gaseous Ga(EtCp)Me⁺, singlet, cation of: (ethylcyclopentadienyl)(methyl)gallium | ωB97X-D3(BJ) | distance from the Ga centre to the nearest ligand C atom 1.923 Å | longest Ga–C distance from the central atom to a ligand 2.172 Å | C-Ga-EtCp angle 179 degrees
intermediate in the aqueous cleavage of the Ge-Ge bond of GeH2(GeH3)-GeH3 (a cluster model of germanium) by H3PO4, 3 further explicit waters, etchant at 1 mol/L, direct path with no adduct; at this point: with the bond broken and a new group on the center | B3LYP-D4/C-PCM | interatomic distance r(Ge-Ge) for the bond to the departing group 7.054 Å | germanium–oxygen distance in the new bond 1.881 Å | angle between the newly bound group and the leaving group at the reaction center 43 deg
CH₃C(CH)N* → CH₃C(C)N* + H* on Al/Ni-terminated NiAl(110) | optB88-vdW//rev-vdW-DF2 (remark: the same calculation in rev-vdW-DF2 missed its lab check) | activation energy (Ea) relative to the adsorbed reactant state 1.05 eV
reaction IrCp(CO)2* + O* → IrCp(CO)* + CO2* on Ir(211) | harmonic transition-state theory on r²SCAN+rVV10//rev-vdW-DF2 (remark: the same calculation in rev-vdW-DF2 missed its lab check on barriers; a pose with a barely broken bond is lower; a lower path, on which other bonds change too, may exist; only an estimate, as no saddle converged) | log10 of the forward reaction rate per site in s⁻¹ at unit coverages and 200 °C -8.3 | log10 of the forward reaction rate per site in s⁻¹ at unit coverages and 300 °C -4.7 | log10 of the forward reaction rate per site in s⁻¹ at unit coverages and 400 °C -2.1